Calculated properties

* unsupported (111) nanosheet comprising 5 cationic layers of orthorhombic Pca21-ZrO₂, polar axis c, with 3 H2O taken up on each face and 1 × (H⁺ taken off on the positive face and H⁺ added on the negative face) per 46 Å² cell: r2SCAN+rVV10 (remark: not checked against measurements) effective coordination number (ECoN) of cation layer 1 from the positive polar face 6.6, effective coordination number (ECoN) of cation layer 2 from the positive polar face 6.7, effective coordination number (ECoN) of cation layer 3 from the positive polar face 6.8, effective coordination number (ECoN) of cation layer 4 from the positive polar face 6.7, effective coordination number (ECoN) of cation layer 5 from the positive polar face 6.6
* amorphous SiO2 with 4.1 OH per nm², reaction [C4H9O3P]H* + Mo(NtBu)2(NMe2)2 → [C4H9O3P]Mo(NtBu)2(NMe2)* + HNMe2 (Mo(NtBu)2(NMe2)2 = bis(tert-butylimido)bis(dimethylamido)molybdenum) at a full inhibitor layer of butylphosphonic acid (bound by BuPO3H2 + OH* → PC4H10O3* + H2O; 3.4 per nm²), less one molecule per cell,, 1.45 nm² cell, gas at 10 Pa: transition-state theory on r2SCAN+rVV10 (remark: not checked against measurements; a lower path may exist; from a constrained structure, not a true saddle; one patch of a glass that a learned potential made; the slab has a lower form; the top may be a constrained point on the way into the layer; with estimated vibrations) Ea(from adsorbed state, 250 °C) in the Arrhenius rate law 0.41 eV, log10 of the pre-exponential factor for the reaction from the adsorbed state in s⁻¹ at 250 °C 7.8, common logarithm of the forward reaction rate coefficient (per second, from the adsorbed state) at 250 °C 3.9, log10 of the reaction probability at 250 °C -7.2
* HCO adsorption on Si-terminated MnP-type RhSi(011), axes ordered b < a < c: RPBE//rev-vdW-DF2 (remark: the same calculation in rev-vdW-DF2 missed its lab check) formation energy relative to CH₄(g), H₂O(g) and H₂(g) 2.02 eV
* nitrogen-on-oxygen substitutional defect in InGaZnO₄ (amorphous, 3 K/ps cooling), at an O site originally bonded to Ga at 1.89 Å, Ga at 1.89 Å, Ga at 1.92 Å, Fermi level at the conduction band minimum, against ½N2 and ½O2: DD-PBE0 (remark: a learned potential made the glass; not checked against measurements, and a related check on crystals missed; a single hole may be bound too weakly; one site in one model; includes a lasting rearrangement of the glass) formation energy of the defect in the 0 charge state 4.62 eV
* zinc-blende AlP (No. 216), substitutional Ga on the Al site (Ga_Al), neutral, 1e20 defects/cm³: r2SCAN + T-matrix and Boltzmann transport (remark: this method missed its lab check) mode-averaged phonon scattering rate at 1 THz due solely to defect-induced mass disorder 0.093 ns⁻¹, mode-averaged phonon scattering rate at 1.5 THz due solely to defect-induced mass disorder 0.59 ns⁻¹, mode-averaged phonon scattering rate at 2 THz due solely to defect-induced mass disorder 2.7 ns⁻¹, mode-averaged phonon scattering rate at 3 THz due solely to defect-induced mass disorder 55 ns⁻¹, mode-averaged phonon scattering rate at 4 THz due solely to defect-induced mass disorder 68 ns⁻¹, mode-averaged phonon scattering rate at 6 THz due solely to defect-induced mass disorder 37 ns⁻¹
* rearranged form of bare C54-TiSi2(001), after adsorbing 0.6 H per nm², reaction 1/2 H2(g) → H(surface), 1.57 nm² cell: r2SCAN+rVV10 (remark: not checked against measurements) mean energy change of the reaction on going from zero to this coverage -0.37 eV
* the gas-phase reaction TiCp(OiPr)3 → TiCp(OH)(OiPr)2 + propene: ωB97M-V//PBE0-D3(BJ) (remark: not checked against measurements) ΔH‡ (298 K), one step 245.1 kJ/mol, one-step free-energy barrier, ΔG‡, at T = 298 K and p = 1 bar 246 kJ/mol, one-step free-energy barrier, ΔG‡, at T = 500 K and p = 1 bar 245 kJ/mol, one-step free-energy barrier, ΔG‡, at T = 700 K and p = 1 bar 245 kJ/mol
* wurtzite AlN with Zn on 6.25% of the cation sites and compensating vacancies on 2.08% of the N sites, stress-free, one quasi-random Al45Zn3N47 cell, uniform polarization reversal through the layered hexagonal structure: DFT (PBEsol) half the switched polarization along c 127.7 μC/cm2